DFT results

HSE run on HfZrO4 (space group P-1), Se on O's site, an ordered alloy, on the 2i site with 1 Hf + 2 Zr + 1 O neighbours at a mean 2.20 Å (remark: this charge state isn't settled) finished: nearest-neighbour Se–O distance, charge state +6 = 1.72 Å, distance of the Se atom from the lattice site, charge +6 = 1.84 Å, nearest-neighbour Se–O distance, charge state +4 = 1.78 Å, distance of the Se atom from the lattice site, charge +4 = 1.85 Å, nearest-neighbour Se–O distance, charge state +2 = 1.97 Å, distance of the Se atom from the lattice site, charge +2 = 1.49 Å
r2SCAN+rVV10 run on α-cristobalite SiO2(101) with 4.9 single silanols per nm², O atom (in a molecule with no bond to the surface; bonded to C and Si; accepting an H bond from O; one of 2 alike) of intact adsorbed SiMe2(OMe)2, coverage 0.61 per nm² finished: O–C bond length = 1.43 Å, O–Si bond length = 1.65 Å, d(H···A) of the H-bond accepted from O = 1.78 Å, vertical offset Δz from the highest non-H atom of the pre-adsorption surface = 1.4 Å
HSE run on monoclinic HfO2, substitutional F on the O site neighboring substitutional Ti on the Hf site, O site in a shell of 3 Hf, mean radius 2.08 Å, charge states +1 and 0 with net moments of 0 μB and 1 μB respectively, the 0 state being metastable (remark: such values missed their lab check) finished: Franck–Condon relaxation energy in charge state +1 after a vertical transition from charge state 0 = 1.07 eV, Huang–Rhys factor S for relaxation in charge state +1 from the geometry of charge state 0 = 20, effective phonon energy at charge +1, +1/0 configuration coordinate = 48 meV, Franck–Condon relaxation energy in charge state 0 after a vertical transition from charge state +1 = 1.11 eV, Huang–Rhys factor S for relaxation in charge state 0 from the geometry of charge state +1 = 22, effective phonon energy at charge 0, +1/0 configuration coordinate = 45 meV
PBEsol on HSE06 geometries run on α-Al2O3 (space group No. 167), substitutional Ni on the Al site, charge -1, spin 1, about C3 symmetry, nucleus: O with 3 Al at 1.81 to 1.92 Å and 1 Ni at 1.98 Å, 1.98 Å from the atom with the most spin, mean of 6 alike finished: Fermi contact hyperfine coupling a_iso of ¹⁷O = -21.5 MHz, axial component of the ¹⁷O hyperfine tensor, (A∥ − A_iso)/2 = -6.54 MHz, ¹⁷O quadrupole coupling constant = 2.16 MHz, net spin within the atom's Voronoi cell = 0.067 electrons
rev-vdW-DF2 run on reaction H2O2* → OOH* + H* on Rh(111) precovered with 1.3 hfac per nm², 1.57 nm² cell, hfac: hexafluoroacetylacetonate (remark: this method missed its lab check on clean surfaces' barriers; an adsorbed state may be short-lived; only an estimate, as no saddle converged; a reactant or product has no intact minimum) finished: activation energy from the adsorbed reactant = 0.87 eV
r²SCAN run on O2Zr (space group No. 137), cleavage fracture on (001) planes, tetragonal structure, interlayer spacing at the cut 0.56 Å, outermost layer O on both surfaces (remark: on a k-mesh that may miss the band edges) finished: calculated band gap at a rigid opening of 1.4 Å = 3.99 eV, calculated band gap at a rigid opening of 1.9 Å = 4.02 eV, calculated band gap at a rigid opening of 2.6 Å = 3.99 eV, calculated band gap at a rigid opening of 3.6 Å = 3.96 eV
GGA-PBEsol run on diffusion of the pair of substitutional Sb and a vacancy on Si sites along the (114)[1-10] symmetric tilt grain boundary in C11b MoSi2 (remark: not checked against measurements) finished: segregation energy referenced to the identical defect in bulk MoSi2 (negative values favor segregation) = -3.34 eV
r2SCAN on r2SCAN+rVV10 geometries run on Ge(100)-(2×1), with one H on each dimer atom, C atom (in C4H10AlO; bonded to 3 H and C; one of 2 alike) of the adsorbed product of the step Ge-H* + AlMe2(OiPr) → Ge-AlMe(OiPr)* + CH4, coverage 0.78 per nm² (remark: the product may have lower forms) finished: C Bader charge (ground state) = -0.04 e, C Bader charge (core-hole state, incl. hole charge) = -1.12 e, core-hole-induced increase in the adsorbate's Bader electron count (overestimates CT) = 0.12
r2SCAN ΔSCF on HSE06 geometries run on amorphous SiO2 capped with amorphous HfO2, O atom (bonded to 1 Si at 1.62 Å and 1 Hf at 1.98 Å with an angle of 130°; 2.4 Å from the defect's centre; 1.5 Å into the amorphous SiO2 from the interface) at interstitial H (charge -1; 1.5 Å into the amorphous SiO2 from the interface) in a stack (remark: atoms' shifts narrowly missed their lab check; one small model of the interface; includes this model's interface dipole) finished: ΔBE(O 1s) vs. the interior mean of defect-free amorphous HfO2 = -0.31 eV
HISS run on nitrogen dangling bond with two Si neighbours and one Ga neighbour plus an added F atom, near the interface of Si3N4 grown on the polar faces of Al0.25Ga0.75N, Al0.25Ga0.75N(0001) metal face/a-Si3N4 interface 1, 1.3 Å into the Si3N4 (remark: one site in one model; the site was built around H, so may be tight; a lower structure may be missing; the passivant doesn't stay bonded at the defect; the defect moves or rebonds away from this site; not checked against measurements) finished: F binding energy at fixed charge state q = -1 (free-atom reference, positive = bound) = 2.24 eV, binding energy relative to an isolated F atom with the Fermi level at midgap of Al0.25Ga0.75N (positive = bound) = 2.64 eV, binding energy with respect to free atomic fluorine for a Fermi level at the Al0.25Ga0.75N conduction-band edge (positive means favourable) = 4.94 eV
r2SCAN on r2SCAN+rVV10 geometries run on 2×1-reconstructed Si(100) slab with both atoms of every dimer singly Cl-terminated, Cl atom (in Cl2Si; bonded to Si; one of 2 alike) of reacted SiCl2 (turned into Cl3Si (with Cl from the slab, on Si)), at a coverage of 0.85/nm² (remark: other products may be lower) finished: Cl Bader charge (ground state) = -0.72 e, Cl Bader charge (core-hole state, incl. hole charge) = 0.01 e, core-hole-induced increase in the adsorbate's Bader electron count (overestimates CT) = 0.50
ωB97M-V/SMD//B3LYP-D4 run on rupture of the Si-N bond of Si(NH2)(OH)2-N(SiH3)2 (cluster model of silicon nitride) in aqueous solution by the anion HO2⁻ with its O-O bond kept, extra explicit waters: 3, etchant: 1 M, mechanism: associative (remark: this method missed its lab check; ωB97M-V's Si-N barriers are far below those from measured etch rates) finished: gas-phase electronic contribution to the activation free energy at 25 °C = 34.6 kJ mol⁻¹, continuum solvation component of the Gibbs free energy barrier at 25 °C = 16.8 kJ mol⁻¹, ZPE contribution to ΔG‡ at 25 °C = -1.0 kJ mol⁻¹, thermal enthalpy part of the Gibbs energy barrier at 25 °C = -3.5 kJ mol⁻¹, −TΔS‡ at 25 °C = 7.0 kJ mol⁻¹